DFT results

compound	symmetry	case	functional	theoretical band gap [eV]	observed
BaTlSiH	No. 156	(11-20) surface plane, 6.8 Å film	GLLB-SC	0.93	-
LiBiO3	No. 148	-	HSE06@PBE	2.45	LiBiO3 (Pccn): optical gap 1.63 eV (diffuse reflectance)
CsCl-type ZrRu	-	(110) surface plane, 18.3 Å film	r²SCAN	0.00	-
ScAu2	-	(001) film, about 13 Å thick, with Cu for the outermost Au	GGA-PBE	0.00	-
GeO2	No. 181	-	GGA-PBE	3.00	GeO2 (rutile, P42/mnm): band gap 4.6 eV
Mg2ZnO3	No. 71	(001) surface plane, 9.1 Å film	GGA-PBEsol	1.30	-
ZrAsBr	No. 156	ultrathin sheet, 1 layer	HSEsol	2.36	-
Ge5C	No. 119	(100) surface plane, 3.7 Å film, hydrogen-capped	GGA-PBEsol	0.53	-